DFT results

When amorphous Ge28S50Te22 is calculated with r2SCAN with HSE06's shift (remark: a learned potential made the glass; this method failed a lab check: Tauc gap, between like materials), the calculated optical gap E_opt from Tauc extrapolation is 1.25 eV.
We ran r2SCAN meta-GGA on amorphous Ni-B (38 at.% B, balance Ni) (remark: a learned potential made the glass) and found that its mass density is 7.662 g cm⁻³, its mean number of nearest neighbours is 11.3, its mean bond length ⟨d⟩ is 2.292 angstrom and its E_form is -0.165 eV per atom.
When amorphous zirconium titanium lanthanum oxide (Ti/(Zr+Ti+La) = 0.42, La/(Zr+Ti+La) = 0.08) is calculated with r2SCAN with HSE06's shift (remark: a learned potential made the glass), the calculated optical gap E_opt from Tauc extrapolation is 4.32 eV and the refractive index at 633 nm is 2.262.
We ran r2SCAN with HSE06's shift on amorphous Ta68La32 oxide (remark: a learned potential made the glass) and found that its calculated optical gap E_opt from Tauc extrapolation is 4.91 eV and its refractive index at 633 nm is 2.056.
We ran r2SCAN+rVV10 on amorphous As5Sb2Te3 (remark: a learned potential made the glass) and found that its mass density is 5.567 g cm⁻³, its Young's modulus is 27.2 GPa, its mean number of nearest neighbours is 2.78 and its E_form is 0.0903 eV per atom.
When amorphous As30Ge18Te52 is calculated with r2SCAN+rVV10 (remark: a learned potential made the glass), the mass density is 5.245 g cm⁻³, the Young's modulus is 20.3 GPa, the mean number of nearest neighbours is 2.68, the mean bond length ⟨d⟩ is 2.614 angstrom and the E_form is 0.0809 eV per atom.
When amorphous As-Te-Ge (41 at.% Te and 15 at.% Ge, balance As) is calculated with r2SCAN+D3 (remark: a learned potential made the glass), the E_form is 0.0898 eV per atom.
When amorphous ZrLaON (28.9 at.% Zr, 5.9 at.% La, 61.9 at.% O and 3.3 at.% N) is calculated with r2SCAN+rVV10 (remark: a learned potential made the glass), the mass density is 5.625 g cm⁻³, the Young's modulus is 126 GPa, the average cation coordination is 6.56, the mean bond length ⟨d⟩ is 2.212 angstrom and the E_form is -3.58 eV per atom.
When amorphous Si59B31P10 oxide is calculated with r2SCAN with HSE06's shift (remark: a learned potential made the glass), the calculated optical gap E_opt from Tauc extrapolation is 8.21 eV and the refractive index at 633 nm is 1.460.
We ran r2SCAN with HSE06's shift on amorphous Se-Te-As (31 at.% Te and 13 at.% As, balance Se) (remark: a learned potential made the glass) and found that its refractive index at 1550 nm is 3.565.
When amorphous Zn42Ge30W20In8 oxide is calculated with r2SCAN meta-GGA (remark: a learned potential made the glass), the static relative permittivity is 10.8.
When amorphous Si76B24 oxynitride with 18% N is calculated with r2SCAN with HSE06's shift (remark: a learned potential made the glass), the calculated optical gap E_opt from Tauc extrapolation is 5.77 eV and the refractive index at 633 nm is 1.534.